Simulation summary

We ran DD-r2SCAN on interstitial O next to interstitial O in β-Si3N4 (P63/m) (net spin 0 μB at charge 0 and 1 μB at charge -1, in a metastable form at charge 0) and found that its transition level above valence band (0/-1) is 2.16 eV and its transition level below conduction band (0/-1) is 4.80 eV.
We ran r2SCAN with HSE06 band edges + a hydrogenic model with r2SCAN's band mass on the Na interstitial (Na_i) in ordered In0.25Al0.75P (P-43m) (an ordered alloy) (remark: a lower state may be missing; the host's gap may be too narrow) and found that its transition level above valence band (+1/0) is 2.32 eV and its transition level below conduction band (+1/0) is 0.08 eV.
When an excess Ge atom in non-crystalline La2O3 (mean over cells' lowest sites) is calculated with DD-PBE0 on r2SCAN geometries (remark: not checked against measurements; a learned potential made the glass; this method may prefer other sites), the transition level above valence band (+4/+2) is 2.67 eV.
When La on Zr's site in HfZrO4 (Pc) (net spin 2 μB at charge +1 and 1 μB at charge 0) is calculated with HISS (remark: the same atoms are lower as another defect; the host itself traps this carrier about as well; this method missed its lab check), the transition level above valence band (+1/0) is 0.99 eV and the transition level below conduction band (+1/0) is 5.50 eV.
We ran hybrid DFT (HSE06) on P on Mg's site in Mg3CdTe4 (P-43m) (an ordered alloy) (remark: spin-orbit coupling matters here, and is left out; the host's gap may be too narrow) and found that its transition level above valence band (+2/+1) is 0.31 eV, its transition level below conduction band (+2/+1) is 2.44 eV, its transition level above valence band (+1/0) is 1.54 eV, its transition level below conduction band (+1/0) is 1.21 eV, its transition level above valence band (0/-1) is 1.93 eV and its transition level below conduction band (0/-1) is 0.82 eV.
When a Ga-on-P antisite (GaP) in zinc-blende GaP (F-43m) (net spin 1 μB at charge -1 and 0 μB at charge -2) is calculated with hybrid DFT (HSE06), the transition level above valence band (-1/-2) is 1.22 eV and the transition level below conduction band (-1/-2) is 1.04 eV.
We ran DD-RSH-CAM on Ba on Y's site in YAG (Y3Al5O12) (Ia-3d) (remark: a lower state may be missing; the host's gap may be too wide; this method missed its lab check) and found that its transition level above valence band (+1/0) is 2.00 eV, its transition level below conduction band (+1/0) is 6.08 eV, its transition level above valence band (0/-1) is 2.34 eV and its transition level below conduction band (0/-1) is 5.74 eV.
We ran HSEsol on the Sb–vacancy complex (SbGe–VGe) in rutile GeO2 (P42/mnm) (in its lowest form at each charge) (remark: not checked against measurements) and found that its transition level above valence band (-2/-3) is 1.71 eV, its pressure coefficient of the transition level's height above the valence band (-2/-3) is 9 meV/GPa and its pressure coefficient of the transition level's depth below the conduction band (-2/-3) is 43 meV/GPa.
When the C–Hf complex (CN–HfAl) in wurtzite AlN (in its lowest form at each charge) is calculated with DFT (r2SCAN) (remark: not checked against measurements), the transition level above valence band (+1/0) is 0.57 eV, the pressure coefficient of the transition level's height above the valence band (+1/0) is 1 meV/GPa and the pressure coefficient of the transition level's depth below the conduction band (+1/0) is 41 meV/GPa.
When the Al–Al complex (AlC–AlC) in cubic diamond (C) (in its lowest form at each charge) is calculated with DD-r2SCAN, the transition level above valence band (+1/0) is 0.66 eV, the pressure coefficient of the transition level's height above the valence band (+1/0) is 2 meV/GPa and the pressure coefficient of the transition level's depth below the conduction band (+1/0) is 4 meV/GPa.
We ran r2SCAN+rVV10 on r2SCAN geometries on an extra Mo atom in amorphous GeS2 (mean over cells' lowest sites) (remark: not checked against measurements; a learned potential made the glass; the guest binds to a flaw of the glass in some cells; inside a band) and found that its transition level above valence band (+4/+3) is -0.85 eV and its transition level above valence band (+3/+1) is -0.22 eV.
We ran hybrid DFT (HSE06) on Cl substituting for S (ClS) in 2H-WS2 (net spin 0 μB at charge +1 and 1 μB at charge 0) and found that its transition level above valence band (+1/0) is 1.09 eV and its transition level below conduction band (+1/0) is 0.42 eV.
We ran HISS on Ti on Mg's site in MgO (Fm-3m) (net spin 1 μB at charge +1 and 2 μB at charge 0) (remark: this method missed its lab check) and found that its transition level above valence band (+1/0) is 5.45 eV and its transition level below conduction band (+1/0) is 2.36 eV.
When interstitial Au in rhombohedral LaAlO3 (R-3c) is calculated with r2SCAN with HSE06 band edges (remark: a lower state may be missing; the guest may have taken a host atom's site; not converged with the cell's size; spin-orbit coupling matters here, and is left out; less sure for a partly filled d or f shell; r2SCAN misplaces the host's 4f levels; the host's gap may be too narrow), the transition level above valence band (+1/-1) is 3.82 eV and the transition level below conduction band (+1/-1) is 1.50 eV.
When Tc on Zr's site in monoclinic ZrO2 (P21/c) (net spin 0 μB at charge +3 and 1 μB at charge +2) is calculated with DD-r2SCAN (remark: the host itself traps this carrier about as well), the transition level above valence band (+3/+2) is 0.87 eV and the transition level below conduction band (+3/+2) is 5.14 eV.
When P substituting for Cl in free-standing monolayer BiOCl is calculated with r2SCAN+rVV10 + SOC (remark: the same atoms are lower as another defect; one charge is never the lowest in HSE06 (negative U); such values missed their lab check), the transition level above valence band (0/-1) is 1.63 eV, the transition level below conduction band (0/-1) is 1.21 eV and the transition level relative to the vacuum level (0/-1) is -6.10 eV.
We ran r2SCAN with HSE06 band edges + a polaron self-interaction correction on Be substituting for Mg (BeMg) in MgAl2O4 spinel (remark: the host's gap may be too narrow) and found that its transition level above valence band (+1/0) is 1.16 eV and its transition level below conduction band (+1/0) is 6.02 eV.
We ran DD-PBE0 on r2SCAN geometries on an excess Mo atom in non-crystalline Ta3N5 (mean over cells' lowest sites) (remark: not checked against measurements; a learned potential made the glass; charge or spin leaves the guest in some cells; a charge between them is left out, as it didn't stay on the guest) and found that its transition level above valence band (+2/0) is 1.61 eV.
We ran hybrid DFT (HSE06) on Te on Se's site beside a vacancy of Se across the layer in free-standing monolayer 2H-WSe2 (remark: such values missed their lab check) and found that its transition level above valence band (0/-1) is 1.70 eV, its transition level below conduction band (0/-1) is 0.38 eV and its transition level relative to the vacuum level (0/-1) is -3.77 eV.
We ran hybrid DFT (HSE06) on freestanding 1T-PtSe2 monolayer with one Li adatom (remark: a charge is only barely stable; such values missed their lab check) and found that its transition level above valence band (0/-1) is 1.85 eV, its transition level below conduction band (0/-1) is 0.13 eV and its transition level relative to the vacuum level (0/-1) is -4.29 eV.
We ran DFT (r2SCAN) on the Bi–Se complex (BiSi–SeSi) in diamond cubic Si (net spin 0 μB at charge +1 and 1 μB at charge 0) (remark: it has rearranged away from the named sites; this method missed its lab check) and found that its transition level above valence band (+1/0) is 0.66 eV and its transition level below conduction band (+1/0) is 0.12 eV.
When the Au interstitial (Au_i) in As2Se3 (C2/m) is calculated with hybrid DFT (HSE06) (remark: a lower state may be missing; spin-orbit coupling matters here, and is left out; less sure for a partly filled d or f shell; this method missed its lab check), the transition level above valence band (+1/-1) is 0.68 eV and the transition level below conduction band (+1/-1) is 0.34 eV.
We ran DD-RSH-CAM on interstitial Ag in FeSi-type RuSi (P213) (remark: an unsure finite-size correction; a lower state may be missing; spin-orbit coupling matters here, and is left out; less sure for a partly filled d or f shell; a charge may not be stable; this method missed its lab check) and found that its transition level above valence band (0/-1) is 0.28 eV and its transition level below conduction band (0/-1) is 0.19 eV.
When the vacancy–H complex (Vac_Ga–H_i) in beta-Ga2O3 (C2/m) (on the Ga site with 4 O neighbours at a mean 1.84 Å, net spin 1 μB at charge +1 and 2 μB at charge 0, in a metastable form at charge +1) is calculated with HISS (remark: may be a broken-symmetry spin state; one charge is never the lowest (negative U); the spin is unsure; this method missed its lab check), the transition level above valence band (+1/0) is 1.58 eV and the transition level below conduction band (+1/0) is 3.81 eV.